1. 2,2,6,6-tetramethyl-3,5-heptanedione (enol) adsorbed on bare W(110), coverage 0.67 per nm², intact: vdW-DF2 shortest bond from adsorbate O to surface W 2.11 Å